Simulation summary

Crystal	Space group	Theory	Result	experiment
Cu₅AlO₃S	P1	r2SCAN+rVV10	mass density 6.14 g/cc; energy relative to competing phases 94 meV atom⁻¹; energy of cohesion 4.69 eV atom⁻¹; total density of states (TDOS) at EF 0.12 per eV per atom	-
ZnV₂O₆	P3̄	r2SCAN+U	mass density 4.74 g/cc	ZnV2O6 (C2): density = 4350 kg/m³
Al₂SeF₄	Amm2	r2SCAN+rVV10	mass density 3.16 g/cc; energy relative to competing phases 42 meV atom⁻¹; energy of cohesion 5.13 eV atom⁻¹	-
K₃TlTi₂Nb₂Te₈	P3̄m1	DFT-r2SCAN	mass density 5.79 g/cc; energy relative to competing phases 63 meV atom⁻¹; energy of cohesion 3.63 eV atom⁻¹; total density of states (TDOS) at EF 0.04 per eV per atom	-
Tb₂MgS₄	Fd3̄m	HSEsol	mass density 4.58 g/cc; energy relative to competing phases 52 meV atom⁻¹	Tb2MgS4 (MnY2S4 type): density = 5.15 g/cm³ (X-ray)
Si₂OI₆	R3̄	DFT-r2SCAN	mass density 3.20 g/cc; energy relative to competing phases 51 meV atom⁻¹; energy of cohesion 3.00 eV atom⁻¹	-
Fe₃TaSe₅	Pmm2	r2SCAN+rVV10	mass density 7.47 g/cc; energy relative to competing phases 88 meV atom⁻¹; energy of cohesion 4.55 eV atom⁻¹; total density of states (TDOS) at EF 0.35 per eV per atom	-
SnMo₂O₇	Pnna	r2SCAN+rVV10	mass density 6.06 g/cc; energy relative to competing phases 62 meV atom⁻¹; energy of cohesion 5.56 eV atom⁻¹; total density of states (TDOS) at EF 0.28 per eV per atom	-
Sc₂AlN₃	Pmn2₁	DFT-r2SCAN	mass density 3.90 g/cc; energy relative to competing phases 148 meV atom⁻¹; energy of cohesion 6.18 eV atom⁻¹	-
AlB4O6N	F-43m	DFT-r2SCAN	mass density 3.32 g/cc; energy relative to competing phases 8 meV atom⁻¹; energy of cohesion 6.75 eV atom⁻¹	-
MnAu2Sn3	C2221	DFT-r2SCAN	mass density 9.93 g/cc; energy relative to competing phases 87 meV atom⁻¹; energy of cohesion 3.40 eV atom⁻¹; total density of states (TDOS) at EF 0.42 per eV per atom	-
CsCuFe2Se4	Pma2	DFT-r2SCAN	mass density 4.31 g/cc; energy of cohesion 3.69 eV atom⁻¹	-